First-principles data

K2NiF4-type Rb₂MgF₄ (I4/mmm), +3% [100] uniaxial strain by DFT-HSE06 -> calculated min. direct gap 8.523 eV, E(ε) − E(0) 2.809 meV atom⁻¹, longitudinal stress in uniaxial tension (+) or compression (−) 1.754 GPa